Computed values

| formula | symmetry | theory | sizes of spin moments (with spin-orbit coupling, Pu) [μB] |
|---|---|---|---|
| Rb4PuO5 | I4 | r²SCAN+U | 1.74 |